Calculated properties

When hexagonal Pd2Ge (+4.5% biaxial strain in the (10-10) plane, other dimensions held) is calculated with GGA-PBE, the density of states within about 0.2 eV of the Fermi level is 0.267 states/eV per atom.

We ran WC on α-SnO (space group P4/nmm) and found that its density of states within about 0.2 eV of the Fermi level is 0.041 states/eV per atom.